DFT results

SrMgAl4 in P6/mmm, (10-10) surface, 4.0 Å film
functional: HSEsol
remark: doubtful: it includes the strain energy of another functional's geometry
surface energy: 1.06 J/m2

Ta2Ru3IrAl2 in P4mm, (110) surface, 10.8 Å film
functional: DFT-r2SCAN
work function: 4.69 eV

tetragonal Ag$_3$Cu in P4/nmm, #129, neutral Cu vacancy, 32-atom cell, Cu-rich
functional: SOGGA
remark: doubtful: it includes the strain energy of another functional's geometry
defect formation energy: 1.05 eV

cubic TiNi$_4$Au in F$\bar{4}$3m, #216
functional: r²SCAN-L
density of states within about 0.4 eV of the Fermi level: 0.762 states/eV per atom

hexagonal LaH$_3$O$_3$(0001), 3.8 Å film
functional: GW (G0W0@PBEsol)
remark: doubtful
theoretical smallest direct gap: 7.387 eV

tetragonal MgNd$_2$Ni$_2$(100) in P4/mbm, #127, 3.7 Å film
functional: PET-OMat-S (machine-learned potential)
surface energy: 1.00 J/m2

monoclinic Sr$_3$MoO$_6$ in P2$_1$/c, #14
functional: DFT-PBEsol
theoretical widest gap near the Fermi level: 2.345 eV
theoretical gap between filled and empty levels: 2.345 eV

orthorhombic ordered MoS$_{0.5}$Te$_{1.5}$ in Pmn2$_1$, #31, isolated sheet, 1 layer
functional: evGW0+BSE
binding energy of the lowest direct exciton: 0.456 eV
energy of the lowest bright exciton: 1.578 eV